Computed values

crystal & space group & system & functional & remark & result \\
\hline
RbNaPb2As2 & P3m1, no. 156 & - & AM05 & doubtful: it includes the strain energy of another functional's geometry & ΔEf -0.32 eV/atom \\
Ta7Mo & Cmmm, no. 65 & - & PET-MAD-S 1.6 (machine-learned potential) & - & bulk modulus B0 147 GPa \\
Zn2Sn2As3Sb & P1 & - & SOGGA11 & - & cell volume per atom 26.9 Å³/atom \\
Ga6Se5S & - & neutral vacancy on the Se sublattice (site 4 of 5) in a sheet, 36-site supercell, all Δμ = 0 relative to the elemental phases & SevenNet-l3i5 (machine-learned potential) & doubtful: this method may have relaxed the cell to another structure than the given one & defect formation enthalpy ΔHf 2.06 eV \\
BaAu2O2 & I41/amd & neutral Au vacancy, 30-atom cell, from the pure elements & SevenNet-l3i5 (machine-learned potential) & - & defect formation enthalpy ΔHf -0.09 eV \\
YIn2Sc3Pd6 & Immm & - & r2SCAN+D3(BJ)-ATM & - & ΔEf -0.87 eV/atom \\
(11-20) HgP2 surface & P63/mmc, no. 194 & 9.9 Å thin film & r2SCAN meta-GGA & doubtful & electronic density of states near the Fermi level (within about 0.2 eV) 0.245 states/eV per atom \\
Mg8Ag2In & Imm2, no. 44 & - & GGA-PBEsol & - & calculated Eg 0.00 eV \\
(11-20) LaNiGe surface & P63/mmc, no. 194 & 8.2 Å thin film & HSE06 hybrid DFT & doubtful: it includes the strain energy of another functional's geometry & E_surf 1.34 J m⁻² \\
huntite-type ErAl3B4O12 & - & neutral vacancy on the B sublattice (site 1 of 2), 40-atom host supercell & GGA-PBEsol & doubtful & calculated widest gap in the density of states around EF 0.500 eV; calculated energy separation between the highest filled and lowest empty states 0.500 eV \\
NaBrF2 & P63/mmc, no. 194 & I-on-Br substitution, 1-in-8 replacement & MACE-MPA-0 (machine-learned potential) & - & substitutional energy -0.30 eV \\
GaAlO3 & R3c, no. 161 & - & r2SCAN meta-GGA & - & elastic stiffness constant C44 118.7 GPa; isotropic Poisson ratio (VRH) 0.269; longitudinal wave velocity of the polycrystalline aggregate 8.946 km/s; S-wave velocity of the polycrystalline material 5.030 km/s; θD from elastic constants 799.2 K \\
(001) Sn3Se4 surface & C2/m, no. 12 & 12.4 Å thin film & MACE-MPA-0 (machine-learned potential) & - & E_surf 0.30 J m⁻² \\
(11-20) Hg2Zn2SeTe3 surface & P3m1, no. 156 & 6.6 Å thin film & GGA-PBEsol & - & ionization potential 5.42 eV \\
ZrTaIr6 & P4/mmm & neutral Zr-on-Ta antisite, 32-atom cell & rMS-RPBEl & - & electronic density of states near the Fermi level (within about 0.4 eV) 0.602 states/eV per atom \\
Sc2MnS4 & Fd-3m, no. 227 & neutral Sc-on-Mn antisite, 28-atom host supercell & HSE06 hybrid DFT & not the ground state; doubtful: the moment doesn't fit the electron count, so bands are partly filled on this k-mesh & calculated widest gap in the density of states around EF 2.113 eV; calculated energy separation between the highest filled and lowest empty states 0.000 eV; cell spin magnetic moment 15.25 μ_B; largest on-site spin moment 4.452 μ_B \\
Hf3Si2 & P4/mbm, no. 127 & Ni-on-Hf substitution (4-fold site), 1-in-18 replacement & r2SCAN meta-GGA & - & substitutional energy 1.61 eV \\
CrSCl & Pmmn, no. 59 & freestanding sheet, 1L & LDA+U & - & electron affinity (EA) 6.05 eV \\
(100) AuAsTe surface & C2/m, no. 12 & 17.7 Å thin film & GGA-PBEsol & - & E_surf 0.31 J m⁻² \\
Cs3NaTe4 & Immm & (100) surface, 8.6 Å film & GGA-PBEsol & - & E_surf 0.20 J m⁻² \\
Zr2TiMo3N6 & P312, no. 149 & neutral vacancy on the Zr sublattice (site 1 of 2), 36-atom host supercell & GGA-PBEsol & - & electronic density of states near the Fermi level (within about 0.4 eV) 0.369 states/eV per atom \\
TaNiSi & R-3m & - & HSE06 hybrid DFT & - & electronic density of states near the Fermi level (within about 0.4 eV) 0.377 states/eV per atom \\
BaAl2S2Se2 & Cccm, no. 66 & O-on-S substitution, 1-in-8 replacement & r2SCAN+D4 & - & substitutional energy -1.93 eV \\
(0001) Cr3C2 surface & R-3c, no. 167 & 4.5 Å thin film & PBEsol+SOC & - & E_surf 3.31 J m⁻² \\